Calculated properties

crystal, symmetry, theory, elongation of the equilibrium crystal shape, flatness of the crystal's equilibrium form, percentage of total facet area from the dominant form in the equilibrium morphology [%], weighted surface energy γ̄ (Wulff shape) [J m-2], energy of formation of a 5 nm nanocrystal [eV/atom], sphericity Ψ of the equilibrium particle shape
ClCrSe, Pmmn, r2SCAN+rVV10, 2.03, 3.3, 63, 0.31, -1.085, 0.639
magnesium orthotellurate, R-3, DFT (r2SCAN), 1.019, 1, 44, 1.39, -2.245, 0.94